First-principles data

the reaction WBr5* → WBr4* + Br* on Si-terminated tetragonal WSi2(112) precovered with 6.4 Cl per nm², 1.24 nm² cell
functional: RPBE//rev-vdW-DF2
remark: the surface itself rearranges; the layer rearranges into a higher form than its reference, and a lower one may exist; the layer has a lower arrangement that the search missed; may include a further rebuilding of the surface; the reactant is unbound in this method, so this means little
transition-state energy relative to the adsorbed reactant: 0.02 eV

reaction Ni(tmeda)Cl2* → NiCl2* + tmeda* on Ni/Si-terminated NiSi(111) precovered with 2.6 H per nm², 1.54 nm² cell, tmeda: tetramethylethylenediamine
functional: r²SCAN+rVV10//rev-vdW-DF2
remark: the same calculation in rev-vdW-DF2 missed its lab check on clean surfaces' barriers; an adsorbed state may be short-lived; the path may rise further; only an estimate, as no saddle converged; may be bound too weakly, as this method favours another spin
transition-state energy relative to the adsorbed reactant: 0.35 eV

reaction Ru(Me-amd)2(CO)2* → Ru(Me-amd)(CO)2* + Me-amd* on Ru(0001) precovered with 12.6 Si per nm², 1.59 nm² cell, Me-amd: N,N'-dimethylacetamidinate
functional: rev-vdW-DF2
remark: this method missed its lab check on clean surfaces' barriers; the surface itself rearranges; an adsorbed state may be short-lived; the layer has a lower arrangement that the search missed; the search may have missed a lower arrangement of the layer; the path may rise further; only an estimate, as no saddle converged
transition-state energy relative to the adsorbed reactant: 0.01 eV

reaction Ti(N(CH3)2)2Cl* → Ti(N(CH3)2)2* + Cl* on Si/Ti-terminated Ti5Si3(0001)
functional: RPBE//rev-vdW-DF2
remark: the program warned about an electronic state
transition-state energy relative to the adsorbed reactant: 0.56 eV

HCHO* dissociation to HCO* + H* on F/Rh(111) with 11.9 F atoms/nm², A = 1.01 nm²
functional: RPBE//rev-vdW-DF2
remark: the barrier may be too high, as the path starts above the reactants' lowest state; only an estimate, as no saddle converged
transition-state energy relative to the adsorbed reactant: 1.62 eV
ΔEa,app (covered − clean), with gas-phase reference states: 1.47 eV

splitting of Al(CH2CHCH2)(C2H5)2* into Al(C2H5)2* and CH2CHCH2* on the Ni2Al3(10-11) surface with aluminum as the outermost layer
functional: rev-vdW-DF2
remark: this method missed its lab check
transition-state energy relative to the adsorbed reactant: 0.04 eV
energy of the activated complex relative to the reactant in the gas phase: -2.28 eV

the reaction H2* → 2 H* on Si-terminated NiSi2(111) precovered with 13.0 Ni per nm², 1.15 nm² cell
functional: rev-vdW-DF2
remark: this method missed its lab check on clean surfaces' barriers
transition-state energy relative to the adsorbed reactant: 0.49 eV
Ea,rev (from separately adsorbed products): 0.24 eV
energy of the activated complex relative to the reactant in the gas phase: -0.02 eV

reaction Ru(cyclo[CCHCHCHCH])* → Ru* + cyclo[CCHCHCHCH]* on Ru/Si-terminated CsCl-type RuSi(110) precovered with 14.4 Si per nm², A = 0.97 nm²
functional: RPBE//rev-vdW-DF2
remark: the surface itself rearranges; the layer rearranges into a higher form than its reference, and a lower one may exist; an adsorbed state may be short-lived; only an estimate, as no saddle converged
transition-state energy relative to the adsorbed reactant: 1.97 eV

reaction MoH2Cp2* → MoH2(cyclo[CCHCHCHCH])(Cp)* + H* on Mo(110) precovered with 11.4 O per nm², A = 1.75 nm²
functional: RPBE//rev-vdW-DF2
remark: an adsorbate's ring lies on the surface, and has nearly left its metal; the layer has a lower arrangement that the search missed; the barrier may be far too high, as the path may not begin at the reactant's lowest pose; the reactant is unbound in this method, so this means little
transition-state energy relative to the adsorbed reactant: 0.82 eV

the reaction CH3OH* → CH3O* + H* on Al/Ru-terminated RuAl(110)
functional: r²SCAN+rVV10//rev-vdW-DF2
remark: the same calculation in rev-vdW-DF2 missed its lab check; the slab's lower magnetic state isn't used
transition-state energy relative to the adsorbed reactant: 0.60 eV
energy of the activated complex relative to the reactant in the gas phase: -0.22 eV

reaction HF* → F* + H* on Al/Cu-terminated θ-CuAl2(101)
functional: r²SCAN+rVV10//rev-vdW-DF2
remark: the same calculation in rev-vdW-DF2 missed its lab check
transition-state energy relative to the adsorbed reactant: 0.03 eV
energy of the activated complex relative to the reactant in the gas phase: -0.24 eV

loss of one Cl atom from adsorbed AlH2Cl to the surface, forming AlH2* and Cl*, on Al-terminated NiAl(100)
functional: rev-vdW-DF2
remark: this method missed its lab check; an earlier saddle may be higher
transition-state energy relative to the adsorbed reactant: 0.18 eV
energy of the activated complex relative to the reactant in the gas phase: -2.48 eV

CHCHC* dissociating to CHC* + CH* on Mo/Si-terminated tetragonal MoSi2 (110)
functional: r²SCAN+rVV10//rev-vdW-DF2
remark: the same calculation in rev-vdW-DF2 missed its lab check
transition-state energy relative to the adsorbed reactant: 2.19 eV

the reaction Ir(C2H4)2(Cp)* → Ir(C2H4)(Cp)* + C2H4* on Ir(100)
functional: r²SCAN+rVV10//rev-vdW-DF2
remark: the same calculation in rev-vdW-DF2 missed its lab check
transition-state energy relative to the adsorbed reactant: 1.64 eV
energy of the activated complex relative to the reactant in the gas phase: -0.36 eV

the reaction acac* → CH3C(O)CC(CH3)O* + H* on Co/Si-terminated CoSi2(110), acac: acetylacetonate
functional: optB88-vdW//rev-vdW-DF2
remark: the same calculation in rev-vdW-DF2 missed its lab check
transition-state energy relative to the adsorbed reactant: 0.67 eV

reaction Co(tmeda)Cl2* → Co(CH3N(CH2)CH2CH2N(CH3)CH3)Cl2* + H* on Co/Si-terminated CoSi(100) precovered with 14.1 Si per nm², 1.56 nm² cell, tmeda: tetramethylethylenediamine
functional: r²SCAN+rVV10//rev-vdW-DF2
remark: the same calculation in rev-vdW-DF2 missed its lab check on clean surfaces' barriers; the surface itself rearranges; an adsorbed state may be short-lived; the energy of spin polarization is rev-vdW-DF2's; the slab's lower magnetic state isn't used
transition-state energy relative to the adsorbed reactant: 1.71 eV

reaction Al(acac)I* → AlI* + acac* on Al/Cu-terminated η2-CuAl(001) (axes b < c < a), acac: acetylacetonate
functional: r²SCAN+rVV10//rev-vdW-DF2
remark: the same calculation in rev-vdW-DF2 missed its lab check
transition-state energy relative to the adsorbed reactant: 1.83 eV

the reaction SiHCl3* → SiCl3* + H* on Si-terminated TaSi2(10-12) precovered with 3.9 N(CH3)2 per nm², 1.53 nm² cell
functional: optB88-vdW//rev-vdW-DF2
remark: the same calculation in rev-vdW-DF2 missed its lab check on clean surfaces' barriers; the barrier may be too low, as DFT didn't follow the whole path
transition-state energy relative to the adsorbed reactant: 1.23 eV
energy of the activated complex relative to the reactant in the gas phase: 0.75 eV

MoOCl4* dissociation into MoCl4* and O* on Si-terminated Mo3Si(110) with 7.4 preadsorbed Cl atoms per nm², A = 1.35 nm²
functional: rev-vdW-DF2
remark: this method missed its lab check on clean surfaces' barriers; the layer rearranges into a higher form than its reference, and a lower one may exist
transition-state energy relative to the adsorbed reactant: 1.22 eV

the reaction AlCl3* → AlCl2* + Cl* on Al/Co-terminated CoAl(110) precovered with 6.6 CO per nm², 0.91 nm² cell
functional: r²SCAN+rVV10//rev-vdW-DF2
remark: the same calculation in rev-vdW-DF2 missed its lab check on clean surfaces' barriers; the layer rearranges into a higher form than its reference, and a lower one may exist; the saddle has no imaginary mode on a rigid slab; the slab's lower magnetic state isn't used
transition-state energy relative to the adsorbed reactant: 1.24 eV

SiClCH3* → CH3* + SiCl* on the Si-terminated HfSi(210) surface (b < c < a)
functional: optB88-vdW//rev-vdW-DF2
remark: the same calculation in rev-vdW-DF2 missed its lab check
transition-state energy relative to the adsorbed reactant: 1.21 eV

AlI3* → AlI2* + I* on Al-terminated Al3Ti(110) with 17.1 Al/nm² preadsorbed, A = 1.4 nm²
functional: rev-vdW-DF2
remark: this method missed its lab check on clean surfaces' barriers; the surface itself rearranges; the top lies below the separated reactants or products
transition-state energy relative to the adsorbed reactant: -0.02 eV

the reaction CO* → C* + O* on Si/Ti-terminated C54-TiSi2(131) (axes a < b < c)
functional: RPBE//rev-vdW-DF2
transition-state energy relative to the adsorbed reactant: 1.14 eV
energy of the activated complex relative to the reactant in the gas phase: -0.09 eV